{"compound": "NiLaBC", "space_group": "P41, no. 76", "method": "DFT-PBE", "largest single-site spin moment (m_max) [μ_B]": 0.000}
{"compound": "Pt2HfSe5Te", "space_group": "P3m1, no. 156", "system": "(0001) in-plane biaxial strain of +0.75%", "method": "rVV10", "volume per atom [Å³ per atom]": 24}
{"compound": "LaPtAuAl2 intermetallic", "space_group": "P4/nmm, no. 129", "method": "PET-MAD-S 1.6 (machine-learned potential)", "C44 [GPa]": 34.48, "Voigt-Reuss-Hill Poisson ratio ν_VRH": 0.365, "longitudinal sound velocity v_l (polycrystalline) [km/s]": 3.765, "transverse sound velocity v_t of the polycrystalline aggregate [km/s]": 1.736, "Debye temperature derived from elastic moduli [K]": 213.6}
{"compound": "AgYPo2", "space_group": "R-3m", "method": "TM", "formation enthalpy [eV per atom]": -0.6}
{"compound": "Sc5Co intermetallic", "space_group": "C2/m, no. 12", "system": "(001) plane strained biaxially by +1%, remaining dimensions unchanged", "method": "DFT-r2SCAN", "calculated VBM–CBM gap [eV]": 0.0}
{"compound": "BaCu3O4 (barium copper oxide)", "space_group": "Cmmm, no. 65", "system": "[100] axis strained uniaxially by -2.25%", "method": "OFR2", "remark": "doubtful", "largest single-site spin moment (m_max) [μ_B]": 0.000}
{"compound": "LaNa2BiS4 (lanthanum sodium bismuth sulfide)", "space_group": "P-1, no. 2", "method": "DFT-r2SCAN", "volume per atom [Å³ per atom]": 25}
{"compound": "CrAs2 (chromium arsenide)", "space_group": "Pa-3, no. 205", "method": "PET-OMat-S (machine-learned potential)", "K_0 [GPa]": 92}
{"compound": "Hg3SSe2", "space_group": "P3m1, no. 156", "system": "[0001] axis strained uniaxially by -1%", "method": "Stillinger-Weber (force field)", "volume per atom [Å³ per atom]": 27}
{"compound": "Pt2Co5Ni3 intermetallic", "space_group": "P3m1, no. 156", "method": "DFT-r2SCAN", "magnetization M [μB per atom]": 1.2}
{"compound": "GeTiO3", "space_group": "Amm2", "method": "MACE-MPA-0 (machine-learned potential)", "remark": "without LO-TO splitting", "highest-frequency Γ mode without LO–TO splitting [cm⁻¹]": 621}
{"compound": "ZrCrSb (zirconium chromium antimonide)", "space_group": "Pnma, no. 62", "system": "[010] axis strained uniaxially by +1.6%", "method": "SevenNet-l3i5 (machine-learned potential)", "volume per atom [Å³ per atom]": 19}
{"compound": "TaW4 intermetallic", "space_group": "I4/m, no. 87", "method": "DFT-PBEsol", "formation enthalpy [eV per atom]": -0.1}
{"compound": "CrS", "space_group": "P63/mmc", "method": "MS0", "remark": "not the ground state; doubtful", "D(E) averaged from about 0.2 eV below to about 0.2 eV above E_F [states/eV per atom]": 0.520}
{"compound": "HgPbSe2 (mercury lead selenide)", "space_group": "P-4m2, no. 115", "method": "MACE-MPA-0 (machine-learned potential)", "volume per atom [Å³ per atom]": 36}
{"compound": "Pd3CuIn2", "space_group": "P3m1", "method": "DFT-PBEsol", "calculated VBM–CBM gap [eV]": 0.0}
{"compound": "ScOBr", "space_group": "C2/m, no. 12", "system": "in the unit cell of ScOI", "method": "HSE06+D3(BJ)", "calculated minimum vertical band gap [eV]": 4.700, "hole effective mass (harmonic mean over directions) [m₀]": 1.265}
{"compound": "chloranil (C6Cl4O2)", "system": "at a pressure of 1.5 GPa", "method": "r2SCAN+D3(BJ)", "hole effective mass (harmonic mean over directions) [m₀]": 2.014}
{"compound": "Ge3Cl4Br2", "space_group": "P-3m1, no. 164", "system": "in the unit cell of Sn3Cl4Br2", "method": "rev-vdW-DF2", "calculated VBM–CBM gap [eV]": 2.1}
{"compound": "Au2Al intermetallic", "space_group": "C2/c, no. 15", "method": "DFT-PBEsol", "D(E) averaged from about 0.2 eV below to about 0.2 eV above E_F [states/eV per atom]": 0.263}
{"compound": "In2Ga4TeS3Se2", "space_group": "Cm", "method": "HSE06+D3", "calculated minimum vertical band gap [eV]": 1.986}
{"compound": "CoCu2Sn4 intermetallic", "space_group": "C2/m, no. 12", "method": "DFT (LDA)", "remark": "doubtful: it includes the strain energy of another functional's geometry", "formation enthalpy [eV per atom]": 0.0}
{"compound": "Ir5Pt3Ni2", "space_group": "Cm", "system": "Cm order with 48% unlike pairs", "method": "DFT-r2SCAN", "D(E) averaged from about 0.2 eV below to about 0.2 eV above E_F [states/eV per atom]": 1.203, "ΔE relative to the Cm ordered structure (52% unlike pairs) [meV per atom]": -2.492}
{"compound": "ordered SnS0.4Se0.2Te0.4", "space_group": "R-3m, no. 166", "method": "SevenNet-0 (machine-learned potential)", "formation enthalpy [eV per atom]": -0.4}